Calculated properties

Task: estimate the HSE result for BiRhSe (P213) (under 1.5 GPa pressure).
Answer: calculated E_gap 0.75 eV

Task: estimate the HSE result for K4O4Th (C2/m).
Answer: calculated E_gap 2.55 eV

Q: What does r²SCAN give for AlNb2Sn3 (Fdd2)?
A: The calculated E_gap is 0.00 eV.

Task: estimate the HSE result for C3Fe4O (R-3m) (remark: doubtful: the cell isn't fully relaxed).
Answer: calculated E_gap 0.00 eV

Q: What does HSE give for HInS (P-6m2) (using the ScSH cell parameters)?
A: The calculated E_gap is 0.00 eV.

Task: estimate the DD-PBE0 result for Cl2HNa (Pnnm) (under uniaxial strain of +4.5% in the [010] direction, other dimensions fixed).
Answer: calculated E_gap 8.74 eV

Q: What does HSEsol give for Sr2CaCoS6 (P21/c) (spins ferromagnetic)?
A: The calculated E_gap is 0.00 eV.

Task: estimate the HSE result for La2W (I4/mmm).
Answer: calculated E_gap 0.00 eV

Q: What does r2SCAN+D3(BJ)-ATM give for HfSi8Zr3 (Pm)?
A: The calculated E_gap is 0.00 eV.

Task: estimate the HSE result for As3InTi4 (P63/mmc) ((11-20) in-plane biaxial strain of +3%).
Answer: calculated E_gap 0.00 eV

Q: What does DD-RSH-CAM give for Ag3NbSeTe3 (Ima2) (Cm order with 42% unlike pairs)?
A: The calculated E_gap is 2.11 eV.

Task: estimate the BEEF-vdW result for Hf2Rh (I4/mmm) (on the lattice of Ti2Rh).
Answer: calculated E_gap 0.00 eV
Measurements on unstrained Hf2Rh (Ti2Ni type, Fd-3m) find a band gap of 0 eV (a metal, no gap).

Q: What does HSE give for PtSeTl (C2/m)?
A: The calculated E_gap is 0.00 eV.

Q: What does HSEsol+SOC give for AuCuIn2Pd6 (P-1)?
A: The calculated E_gap is 0.00 eV.

Task: estimate the GW (G₀W₀@HSE06) result for AgInTe2 (P21).
Answer: calculated E_gap 0.59 eV
Experiment gives AgInTe2 (chalcopyrite, I-42d) a band gap of 0.95 eV.

Q: What does HSE06+D3(BJ) give for C2HCl5 (Pnma) (under 1.5 GPa pressure)?
A: The calculated E_gap is 5.94 eV.

Task: estimate the HSE result for CdHLiSe (R-3m).
Answer: calculated E_gap 2.92 eV

Task: estimate the M06 result for Ag3Cl7Hf (Cm).
Answer: calculated E_gap 4.68 eV

Task: estimate the SG4 result for Mo15Ru (Pm-3m).
Answer: calculated E_gap 0.00 eV

Task: estimate the sX-LDA result for Al2InAs3 (Cmc21) (-1.5% uniaxial strain along [001]).
Answer: calculated E_gap 1.63 eV

Q: What does HSE06+D3 give for AsS2 (C2/m)?
A: The calculated E_gap is 1.65 eV.

Q: What does LDA (VWN) give for Fe3Si (Fm-3m) (uniaxially strained by +1.2% along [001])?
A: The calculated E_gap is 0.00 eV.
When unstrained Fe3Si (Fm-3m) is measured, the band gap is 0 eV (metallic, no gap).

Task: estimate the revPBE0 result for Pb3Mg3SSe5 (P3m1) (+4.5% shear strain between [0001] and [1-100]).
Answer: calculated E_gap 1.53 eV

Task: estimate the GGA-PBEsol result for CoCsCuS2 (I-4m2) (uniaxially strained by +1.5% along [001]).
Answer: calculated E_gap 0.00 eV

Q: What does evGW0@r2SCAN give for Cl12ReTe2 (P-1) (uniaxially strained by -2.4% along [001])?
A: The calculated E_gap is 2.90 eV.

Q: What does DD-r2SCANH give for AgAuLa2O4 (P-1)?
A: The calculated E_gap is 3.35 eV.

Task: estimate the revTPSS result for NNiSSc (P4/mmm).
Answer: calculated E_gap 0.00 eV

Task: estimate the GW (G₀W₀@r2SCAN) result for AlGaMgSSe2Te (P1).
Answer: calculated E_gap 3.34 eV

Q: What does evGW0@r2SCAN give for F6MgRe (R-3) (under 10 GPa pressure)?
A: The calculated E_gap is 6.47 eV.

Q: What does mBEEF give for FeNi4PdPt2 (P-4m2)?
A: The calculated E_gap is 0.00 eV.

Q: What does r²SCAN give for CoRhSi2Sr2 (P-4m2) (+3.6% biaxial (001) strain at constant perpendicular cell length)?
A: The calculated E_gap is 0.00 eV.

Q: What does MS2 give for Al3AuZr2 (R-3m)?
A: The calculated E_gap is 0.00 eV.